ruthenium aluminide (RuAl) (space group P4/mmm) was studied in HSE03, where its density of states within about 0.2 eV of the Fermi level equals 0.664 states/eV per atom and its mean Fermi velocity equals 6.294 10⁵ m/s.
Within DFT (r2SCAN), GaRh2V (space group P4/mmm) is found to have a density of states within about 0.2 eV of the Fermi level of 0.625 states/eV per atom, a mean Fermi velocity of 4.692 10⁵ m/s, a Drude plasma energy (mean over directions) of 5.721 eV, a Drude plasma energy (in the basal plane) of 5.443 eV, a Drude plasma energy (along c) of 6.240 eV and a resistivity times mean free path, ρλ (mean over directions) of 8.323 10⁻¹⁶ Ω m².
Within DFT (r2SCAN), HfTaTi2N4 (space group I4/mmm) is found to have a density of states within about 0.2 eV of the Fermi level of 0.425 states/eV per atom.
Cu5Au (space group P-62m) was studied in DFT-PBEsol, where its density of states within about 0.2 eV of the Fermi level equals 0.315 states/eV per atom.
XA-type CoFe2Si was studied in AM05, where its density of states within about 0.2 eV of the Fermi level equals 0.447 states/eV per atom, its mean Fermi velocity equals 3.782 10⁵ m/s, its spin polarisation near the Fermi level equals 36.76 % and its largest spin moment on one atom equals 2.573 μB.
Ti3O (space group R-3c) was studied in HISS, where its density of states within about 0.2 eV of the Fermi level equals 0.273 states/eV per atom.
Within r2SCAN+SOC, AlGa3N3P (space group P3m1) is found to have a density of states within about 0.2 eV of the Fermi level of 0.043 states/eV per atom.
Within hybrid DFT (HSE06), V3Zr3SiAs2 (space group P-62m) (lattice fixed to that of Zr3Ti3SiAs2) is found to have a density of states within about 0.2 eV of the Fermi level of 0.233 states/eV per atom, a spin polarisation near the Fermi level of -94.62 % and a largest spin moment on one atom of 2.009 μB.